## (10-17) NdNiAl4Ge2 surface (R-3m), nonmagnetic calculation
DFT (r2SCAN) results
γ_surf: 1.19 J/m²

## Mg2N (R-3m)
DFT (r2SCAN) results
enthalpy of formation: -0.63 eV/atom

## Mg2TaN3 (C2/m)
Meep, on r2SCAN with the gap of HSE06 results
polarization extinction ratio (PER) of the wire grid at 193 nm: 26.7 dB
wire-grid polarizer transmittance at 193 nm: 31 %

## FeNi2 (P4/mmm)
phonons alone in PBEsol, with the spins held in order, at 300 K results
phonon-limited electron MFP at 300 K: 58.8 nm
ρ_ph(300 K): 2.46 micro-ohm cm

## Au6Ge5S9 (P222_1)
r2SCAN+rVV10 results
mean atomic volume: 22.0 Å^3/atom

## SrRu2O6 (P-31m)
Boltzmann equation in the hybrid HSE06 results
remark: without scattering by spins
lattice thermal conductivity anisotropy ratio κ_max/κ_min at 300 K (BTE, HSE06): 2.39
lowest principal lattice thermal conductivity (LTC) at 300 K from an HSE06 phonon BTE calculation: 4.10 W/mK
mean phonon thermal conductivity at 300 K from Boltzmann transport with the HSE06 hybrid functional: 7.91 W/mK

## orthorhombic Ti3Sn
DFT (r2SCAN) results
magnetic moment per atom: 0.00 μB/atom

## Pt2SnO6 (C2/m)
hybrid DFT (HSE06) results
mean atomic volume: 13.3 Å^3/atom

## LiTmMgS3 (Imm2)
r2SCAN+rVV10 results
mean atomic volume: 18.7 Å^3/atom

## Na4Zn3(AsO4)3Cl (P-43n)
r2SCAN, static, by perturbation theory results
powder-averaged static SHG coefficient: 0.74 pm/V
maximum static SHG coefficient for parallel polarizations: 1.01 pm/V

## SiAs (P63/mmc), temperature: 300
Boltzmann equation in PET-MAD, on a structure that the potential relaxed and DFT didn't results
average lattice thermal conductivity at 300 K from the Boltzmann transport equation with a machine-learned potential: 93.10 W/mK
phonon thermal conductivity in the direction of highest conductivity at 300 K from Boltzmann transport calculations with an ML potential: 135.72 W/mK
smallest principal value of the MLIP-based BTE lattice thermal conductivity tensor at 300 K: 7.85 W/mK
ratio of largest to smallest principal lattice thermal conductivity at 300 K from the phonon Boltzmann equation with a machine-learnt potential: 17.29
average isotopically pure lattice thermal conductivity at 300 K (BTE, machine-learning potential): 94.50 W/mK
MLIP-predicted mean relative line width of the phonon modes at 300 K from the Peierls-Boltzmann equation: 0.22 %

## K3Na2LiP18 (P1)
DFT (r2SCAN) results
incompressibility: 16 GPa

## SrCu2O3 (Cmmm)
r2SCAN+U+rVV10 results
enthalpy of formation: -1.59 eV/atom

## Pd8Ge (Cmmm), compare: mixture
DFT-LDA results
V_LDA: 14.64 Å^3/atom
formation energy in the local density approximation: -0.184 eV/atom

## (130) LaWB4 surface (Cmmm)
DFT (r2SCAN) results
γ_surf: 2.11 J/m²

## AgThNb2O3N3 (R3)
hybrid DFT (HSE06) results
calculated smallest direct gap: 2.38 eV
calculated band gap with SOC: 2.22 eV
mass density: 7.89 g/cm^3
energy relative to competing phases: 369 meV per atom